crystal & space group & system & theory & remark & result & measured \\
\hline
BaLaZn2Ge2 & P-3m1 & - & SevenNet-l3i5 (machine-learned potential) & without LO-TO splitting & highest Γ-point phonon frequency 190 cm^-1 & - \\
monoclinic ordered In0.5Ga0.5S0.25Se0.75 & Cm & - & LDA & - & computed VBM–CBM gap 0.57 eV & - \\
orthorhombic KS & Immm & - & PBEsol & doubtful: it relaxed to a cell whose proportions differ from the given one's by over 8% & average volume per atom 31.8 A^3/atom & - \\
wurtzite CdS & P6_3mc & - & r2SCANh & - & computed VBM–CBM gap 2.21 eV & band gap = 2.4 eV (bulk) \\
3R-NbS2 & R3m & - & rVV10 & - & min. optical phonon freq. at Γ (imag. as negative) 202.7 cm^-1 & - \\
MgZnCdHgSe4 & I-4 & - & PBEsol & - & min. optical phonon freq. at Γ (imag. as negative) 38.50 cm^-1 & - \\
rhombohedral As4In4SZn & R3m & keeping the ZnIn4P4S lattice & r2SCAN & - & computed VBM–CBM gap 0.46 eV & - \\
monoclinic In4O8Sn & C2/m & -1.6% uniaxial strain parallel to [001] & PBEsol & - & min. optical phonon freq. at Γ (imag. as negative) 60.77 cm^-1 & - \\
monoclinic ordered ThSi0.75Ge0.25Se & C2/m & - & MACE-MPA-0 (machine-learned potential) & - & bulk modulus 89 GPa & - \\
tetragonal InIr2W & P4/mmm & - & PBEsol & - & c13 173.7 GPa; c33 372.1 GPa; c44 102.8 GPa; orientationally averaged unscreened plasma frequency 6.451 eV; ab-plane unscreened plasma frequency 6.375 eV; c-axis Drude plasma frequency 6.602 eV & - \\
monoclinic AuLiO2 & C2/m & - & r2SCAN & - & E_onset (α = 10 μm⁻¹) 2.344 eV; optical reflectivity at a wavelength of 589 nm 24.79 %; refractive index at a wavelength of 589 nm 2.983; k (589 nm) 0.048; refractive index at a wavelength of 193 nm 2.317; k (193 nm) 1.306 & - \\
rhombohedral ordered Cd0.4Hg0.6S & R3m & - & HSE06 & - & computed min. direct gap 0.935 eV & - \\
hexagonal PtS2 & P6_3mc & biaxially strained by +1.6% in the (0001) plane & r2SCAN+D3(BJ) & - & strain along the (0001) plane normal -1.939 % & - \\
BaSr2S3 & Immm & - & PBEsol & - & computed min. direct gap 1.681 eV & - \\
BaGeAs2O8 & C2/m & +1% biaxial strain in the (001) plane, other dimensions held & r2SCAN & - & min. optical phonon freq. at Γ (imag. as negative) 60.80 cm^-1 & - \\
cubic AlCaHfIr & F-43m & - & HSE06 & - & E_onset (α = 10 μm⁻¹) 2.380 eV; optical reflectivity at a wavelength of 589 nm 45.13 %; refractive index at a wavelength of 589 nm 5.094; k (589 nm) 0.001; refractive index at a wavelength of 193 nm 1.776; k (193 nm) 2.727 & - \\
VTaCB & P-6m2 & - & MACE-MPA-0 (machine-learned potential) & - & min. optical phonon freq. at Γ (imag. as negative) 182.8 cm^-1 & - \\
Mo2RhC & P63/mmc & - & r2SCAN & - & electrical resistivity at 300 K 26.3 μΩ-cm & - \\
orthorhombic CrO8Sn2Ti & Immm & - & r2SCAN & - & highest phonon frequency at q = 0 for the cell used in the calculation 795.5 cm^-1; largest single-site spin moment (m_max) 1.846 μB & - \\
Pb2Mg2S3Se & R-3m & - & PBEsol & - & min. optical phonon freq. at Γ (imag. as negative) 49.19 cm^-1 & - \\
monoclinic BiNa2Te4Y & P2/m & under biaxial strain of +2% in the (100) plane, other dimensions fixed & evGW@r2SCAN & - & computed min. direct gap 2.334 eV & - \\
BeAg2GeTe3Se & P1 & +3% biaxial strain in the (001) plane & HSE06 & - & computed min. direct gap 1.288 eV; E_strain 7.627 meV/atom; average of the two in-plane principal stresses (tension taken as positive) 1.454 GPa & - \\
monoclinic CGa3GeN3 & Pm & - & PBEsol & - & ε(0) 10.9 & - \\
Ga3Al3As2Sb4 & P3m1 & - & PBEsol & - & c44 24.78 GPa; Poisson's ratio (Voigt–Reuss–Hill average) 0.272; Vickers hardness predicted by an empirical model 4.536 GPa; polycrystalline longitudinal elastic wave velocity vl 4.488 km s⁻¹; polycrystalline shear wave velocity 2.510 km s⁻¹; Debye temperature from elastic constants 277.6 K & - \\
tetragonal CuTaTi & P4/nmm & pressurized to 3 GPa & PBEsol & without LO-TO splitting & highest Γ-point phonon frequency 267 cm^-1 & - \\
tetragonal GaIr3V2 & P4/mmm & - & MACE-MPA-0 (machine-learned potential) & - & Hill shear modulus 96.49 GPa; Hill-averaged Young's modulus 256.3 GPa; c11 449.6 GPa; c12 125.5 GPa; c13 194.7 GPa; c33 319.6 GPa & - \\
monoclinic In2S3 & C2/m & - & PET-OMat-S (machine-learned potential) & - & min. optical phonon freq. at Γ (imag. as negative) 27.97 cm^-1 & - \\
monoclinic CaGe2O5 & - & -1% uniaxial strain parallel to [010] & r2SCAN & - & lattice parameter a 6.579 angstrom; lattice parameter b 8.699 angstrom; c 6.907 angstrom; calculated density 4.852 g/cm³; mean NN distance 1.834 angstrom; minimum first-shell distance around Ge 1.749 angstrom & unstrained CaGe2O5 (phase not stated): density = 4.86 g/cm³ \\
orthorhombic O3Sr2Zn & Immm & - & r2SCAN & - & enthalpy of formation -2.45 eV atom⁻¹ & - \\
rhombohedral CoKSe2 & R3m & - & PET-OMat-S (machine-learned potential) & - & bulk modulus 50 GPa & - \\
hexagonal CuGa2LiO4 & P-6m2 & - & PBEsol+U & - & average volume per atom 10.9 A^3/atom & - \\
InYAuAg & F-43m & - & r2SCAN & - & bulk modulus 94 GPa & - \\